Computed values

gas-phase reaction Co(mmp)3 → Co(mmp)2 + mmp, mmp: 1-methoxy-2-methyl-2-propoxo by ωB97M-V//PBE0-D3(BJ) (remark: not checked against measurements; a ground state's spin is unsure) → bond dissociation energy at 298 K (as an enthalpy) 177.1 kJ/mol, reaction Gibbs energy, Δ$_r$G, at T = 298 K and p = 1 bar 113 kJ/mol, reaction Gibbs energy, Δ$_r$G, at T = 500 K and p = 1 bar 68 kJ/mol, reaction Gibbs energy, Δ$_r$G, at T = 700 K and p = 1 bar 22 kJ/mol
one Na atom on free-standing monolayer 1H-MoS2 with one S vacancy in the upper face, at the transition state for passing through by r2SCAN+rVV10 → atom height above the monolayer mid-plane -0.62 angstrom, Bader charge of Na 0.76 e, Hirshfeld spin moment of Na 0.01 μB, net spin moment 1 μB, r$_{min}$(Na–S) 2.35 angstrom, r$_{min}$(Na–Mo) 2.42 angstrom
amorphous InGaZnO$_4$, O atom (bonded to 2 Ga and 1 Zn; 3.63 Å from the defect) at interstitial H (charge -1; as a hydroxyl; nearest metals Zn at 2.4 Å, Zn at 2.5 Å, Zn at 2.6 Å, In at 2.6 Å and Ga at 2.8 Å) by LAK on r2SCAN geometries (remark: such values missed their lab check; a learned potential made the glass; it may ionize in a larger cell; metals trap two of the electrons, and in HSE06 such forms are almost never as stable as charge +1) → ¹⁷O NMR quadrupolar coupling parameter C_Q 3.96 MHz
monoclinic (P21/c) Hf0.5Zr0.5O2 with Y on 12.5% of the cation sites and compensating vacancies on 3.12% of the O sites, stress-free, one quasi-random Hf14Zr14Y4O62 cell by r2SCAN+rVV10 → minimum pseudocubic lattice parameter 5.159 angstrom, intermediate axis length of the pseudocubic unit cell 5.218 angstrom, longest pseudocubic lattice constant 5.310 angstrom
sinoite (disilicon dinitride oxide), $\mathrm{V_{N}}$–$\mathrm{F_{O}}$ center, charge -1, spin 1/2, about C1 symmetry, nucleus: Si with 1 O at 1.64 Å, 2 N at 1.74 to 1.76 Å and 1 Si at 2.52 Å, 3.6 Å from the atom with the most spin by hybrid DFT (HSE06) → integrated spin magnetization in the atom's Voronoi volume 0.092 electrons, l = 0 projected spin population in the atom's PAW sphere 0.027 electrons, site-projected net spin of p character (PAW sphere) 0.031 electrons, d-projected spin magnetization within the atom's PAW sphere 0.003 electrons
one added water molecule (whole or as two hydroxyls) in amorphous In-Zn oxide (In:Zn = 1:5), at a site beside a void where it rests at charge 0 as two hydroxyls, with O bonded to Zn at 1.94 Å, Zn at 1.98 Å, Zn at 2.30 Å, and O bonded to Zn at 1.97 Å, Zn at 2.16 Å, Zn at 2.22 Å by HISS (remark: a learned potential made the glass; not checked against measurements, and a related check on crystals missed; one site in one model) → energy of two hydroxyls relative to the intact molecule -1.14 eV
quartz (silicon dioxide) [P3$_2$21], $\mathrm{F_{i}}$–$\mathrm{Ge_{Si}}$ center, charge 0, spin 1/2, about C1 symmetry, nucleus: Si with 4 O at 1.60 to 1.67 Å, 1.67 Å from the atom with the most spin by PBEsol on HSE06 geometries (remark: HSE06, which gave the structure, may spread the hole too far; the isotropic part lacks core polarization) → ²⁹Si Fermi contact term 21.1 MHz, axial component b of the ²⁹Si hyperfine tensor (A∥ = a + 2b) -0.64 MHz
rhodium metal [Fm$\bar{3}$m], relaxed [111] tensile loading at a fixed hydrostatic pressure of −2 GPa, stress and strain measured from equilibrium at that pressure by RPBE (remark: past the first instability in r2SCAN) → tensile Cauchy stress σ at a strain of 10% 26.8 GPa, tensile Cauchy stress σ at a strain of 12.5% 29.6 GPa, tensile Cauchy stress σ at a strain of 15% 31.3 GPa, tensile Cauchy stress σ at a strain of 17.5% 32.3 GPa, tensile Cauchy stress σ at a strain of 20% 32.6 GPa, tensile Cauchy stress σ at a strain of 22.5% 32.4 GPa
first transition state in the aqueous cleavage of the Si-N bond of Si(OSiH3)2(NH2)-NHSiH3 (a cluster model of silicon oxynitride) by water, 3 further explicit waters, in pure water, associative path; at this point: Si-O forms and 3 H transfers by B3LYP-D4/C-PCM → length of the Si–N bond to the leaving group 1.739 angstrom, magnitude of the imaginary wavenumber 677 cm-1, Si···O distance for the bond being formed 1.842 angstrom, angle θ between the incipient bond and the bond to the leaving group (LG) 91 degrees
CH3C(N)NC(CH2)CH2 adsorbed on Ni-terminated δ-Ni2Si(100) (axes b < a < c) by optB88-vdW//rev-vdW-DF2 (remark: the same calculation in rev-vdW-DF2 missed its lab check) → formation energy (gas-phase references: CH$_4$, NH$_3$, H$_2$) 4.96 eV
gas-phase bond fission of AcOH yielding OAc + H, parent molecule: acetic acid by ωB97M-V//ωB97X-D3(BJ) (remark: not checked against measurements) → bond strength (BDE, 0 K) 4.67 eV
MoO$_2$(CH$_3$)I(ads) → MoO$_2$I(ads) + CH$_3$(ads) on Mo(110) by rev-vdW-DF2 (remark: this method missed its lab check; the barrier may be too low, as DFT didn't follow the whole path) → activation barrier relative to the adsorbed reactant 0.30 eV
the gas-phase dissociation GaMe(CF3)⁺ → Ga(CF3) + CH3⁺ by ωB97M-V//ωB97X-D3(BJ) (remark: not checked against measurements) → 0 K dissociation energy 4.02 eV
N(CH$_3$)$_2$ transfer from adsorbed Al(N(CH$_3$)$_2$)I to the Al/Sc-terminated Al$_3$Sc(111) surface leaving adsorbed AlI by optB88-vdW//rev-vdW-DF2 (remark: the same calculation in rev-vdW-DF2 missed its lab check) → activation barrier relative to the adsorbed reactant 0.72 eV
amorphous Al$_2$O$_3$ with 7.2×10¹⁴ OH/cm², WCl5 adsorbed on a full inhibitor layer of (dimethylamino)trimethylsilane (bound by SiMe3(NMe2) + H* → SiC3H9* + C2H7N; 2.7 per nm²), less one molecule per cell,, surface cell area 1.11 nm² by transition-state theory on r2SCAN+rVV10 (remark: not checked against measurements; one patch of a glass that a learned potential made; the slab has a lower form; with estimated vibrations) → Arrhenius activation energy E$_a$,des for desorption of the intact molecule, T = 400 °C 1.42 eV, log10(ν$_{des}$ / s⁻¹) for desorption of the intact molecule at 400 °C 18.1, log10 of the molecular desorption rate constant in s⁻¹ at 250 °C 4.4, log10 of the molecular desorption rate constant in s⁻¹ at 400 °C 7.4, log10 of the molecular desorption rate constant in s⁻¹ at 550 °C 9.4
amorphous InGaO_x (In/Ga = 1/2), O atom (bonded to 2 In and 1 Ga; 3.54 Å from the defect) at interstitial H (charge -1; as H on metal; nearest metals Ga at 1.8 Å, In at 1.9 Å, In at 2.7 Å, Ga at 2.9 Å and Ga at 3.4 Å) by DFT (r2SCAN) (remark: such values missed their lab check; a learned potential made the glass; usually not the lowest form at this charge) → ¹⁷O NMR quadrupolar coupling parameter C_Q 5.57 MHz, quadrupolar asymmetry parameter η$_Q$ 0.25
Mo–Sn pair (neutral atoms, isolated), most stable electronic state found within the spin-unrestricted approach by scalar-relativistic r2SCAN → N$_α$ − N$_β$ at R = 0.35 Å 4, N$_α$ − N$_β$ at R = 0.4 Å 4, N$_α$ − N$_β$ at R = 0.45 Å 4, N$_α$ − N$_β$ at R = 0.5 Å 6, N$_α$ − N$_β$ at R = 0.6 Å 0.00, N$_α$ − N$_β$ at R = 0.7 Å 0.00
a-Hf$_2$Si$_2$O$_5$N$_2$, reaction Si-O + H2O → Si-OH + H-O of one molecule with one Si-O bond, one bond chosen as representative, 1.59 Å long, coordination 3 O + 1 N at the attacked Si and 2 Si at the leaving O, angle at that O 171° by r2SCAN on r2SCAN+rVV10 geometries (remark: not checked against measurements; a learned potential made the glass; other bonds change too; the search is unsure in glasses with a metal) → energy of the unreacted molecule adjacent to the bond vs. the isolated molecule and guest-free glass -1.55 eV
the gas-phase dissociation Mo(NtBu)2(NH2)⁻ → Mo(NtBu)(NH2) + NtBu⁻ by ωB97M-V//ωB97X-D3(BJ) (remark: not checked against measurements) → 0 K dissociation energy 5.60 eV
a Si dangling bond (backed by three C) with added H near the interface of SiO2 on 4H-SiC(11-20), 0.8 Å into the 4H-SiC from interface 2 by hybrid DFT (HSE06) (remark: one site in one model; shallow levels aren't counted; a lower structure may be missing) → charge state of lowest formation energy for E$_F$ from E$_v$ to E$_c$ of 4H-SiC 0.00 e
He–B pair (neutral atoms, isolated), pair energy minus the sum of the isolated-atom energies, lowest state found by scalar-relativistic ωB97M-V (remark: not checked against measurements) → potential energy of interaction with the atoms 0.25 Å apart 216.7 eV, potential energy of interaction with the atoms 0.3 Å apart 152.8 eV, potential energy of interaction with the atoms 0.35 Å apart 109.7 eV, potential energy of interaction with the atoms 0.4 Å apart 79.68 eV, potential energy of interaction with the atoms 0.45 Å apart 58.43 eV, potential energy of interaction with the atoms 0.5 Å apart 43.19 eV
an O vacancy with added N near the interface of amorphous Al2O3 on amorphous InGaZnO4, 2.0 Å into the amorphous Al2O3 from interface 1 by hybrid DFT (HSE06) (remark: one site in one model; a metastable level; includes a wider rearrangement of the stack; this method missed its lab check) → E(0/-1) − E$_V$, with E$_V$ of amorphous InGaZnO$_4$ 1.31 eV
amorphous In-Ga-Zn-O (In:Ga:Zn = 10:1:1), O atom (bonded to 3 In and 1 Zn; 3.99 Å from the defect) at an O vacancy holding two H (charge +2; as one H on metal and a hydroxyl; the missing O was bonded to 3 In and 1 Zn; nearest metals In at 1.9 Å, In at 2.3 Å, Zn at 2.6 Å, In at 2.8 Å and In at 3.4 Å) by DFT (r2SCAN) (remark: such values missed their lab check; a learned potential made the glass) → ¹⁷O NMR quadrupolar coupling parameter C_Q -1.18 MHz, quadrupolar asymmetry parameter η$_Q$ 0.58
gas-phase reaction RhF3 + NH3 → RhF2(NH2) + HF by transition-state theory on ωB97M(2)//ωB97M-V (remark: not checked against measurements; the saddle lies below the separated products; a ground state's spin is unsure; the reactants first form a complex; the barrier from the reactants' complex may be much higher) → log10 of the pseudo-first-order rate constant in s⁻¹ at 100 Pa of co-reactant and 400 °C 6.7
hydroxylated monoclinic HfO2(-111), with 2.3 terminal OH and 2.3 bridging OH per nm², reaction O-H* + AlMe2(OiPr) → O-AlMe(OiPr)* + CH4 (first ligand exchange), cell area 1.31 nm² by HSE06-D3(BJ)//r2SCAN+rVV10 (remark: not checked against measurements) → binding energy of the reactant to the surface (negative if bound) -3.39 eV, reaction energy from separated reactants to separated products -4.31 eV, reaction energy from separated reactants to separated products at the most favorable site found -4.31 eV, pre-desorption reaction energy E$_{rxn}$ (vs. separated reactants) -4.66 eV, volatile by-product desorption energy 0.35 eV
clean TiN (100) facet, reaction MoCl5 → MoCl4* + Cl* at a full inhibitor layer of pivalic acid (bound by tBuCOOH → C5H9O2* + ½ H2; 3.9 per nm²), surface cell area 1.78 nm² by rev-vdW-DF2//r2SCAN+rVV10 (remark: not checked against measurements; a product has no bond to the surface, and might desorb; the reference layer relaxed to a lower form) → ΔE$_{rxn}$ (separated reactants → adsorbed products) -1.30 eV
the reaction Ru(dmpd)2* → Ru(CH3C(CH)CHC(CH2)CH3)(dmpd)* + H* on Ru(10-15), dmpd: 2,4-dimethylpentadienyl by rev-vdW-DF2 (remark: this method missed its lab check) → activation barrier relative to the adsorbed reactant 0.03 eV, apparent activation energy relative to the gas-phase reactant -4.65 eV
gas-phase ion-pair formation e⁻ + CH2SiMe3 → CH3Si(CH2)CH3⁺ + CH3⁻ + e⁻, parent molecule: trimethylsilylmethyl radical by ωB97M-V//ωB97X-D3(BJ) (remark: not checked against measurements) → reaction threshold energy from thermochemistry at 0 K 9.89 eV
gas-phase ion-pair dissociation e⁻ + SnCl(OH)$_3$ → Sn(OH)$_3$⁺ + Cl⁻ + e⁻ by B2GP-PLYP-D3(BJ)//ωB97X-D3(BJ) (remark: not checked against measurements) → reaction threshold energy from thermochemistry at 0 K 8.22 eV
wurtzite GaN with Sr on 8.33% of the cation sites and Sn on 8.33% of the cation sites, stress-free, one quasi-random Ga40Sr4Sn4N48 cell, uniform polarization reversal through the layered hexagonal structure by r2SCAN+rVV10 → cell volume per cation at the saddle point 24.01 Å³, ratio of lattice constants c/a at the transition state 1.391, calculated E$_{gap}$ (at the transition state) 1.1 eV
the reaction Mo(NH3)(CO)* → Mo(NH2)(CO)* + H* on Mo/N-terminated β-Mo2N(001) by RPBE//rev-vdW-DF2 → activation barrier relative to the adsorbed reactant 1.29 eV
wurtzite Al0.83Sc0.17N with Lu on 2.08% of the cation sites, stress-free, one quasi-random Al39Sc8LuN48 cell by DFT (LDA) → ε$_⊥$^S (static, E ⊥ c) 9.06, static dielectric tensor component ε$_{33}$ at fixed strain 11.47